Zr$_{2}$Ni in #140 | PBEsol | computed band gap 0.00 eV; vs measured: band gap = 0 eV (a metal, no gap)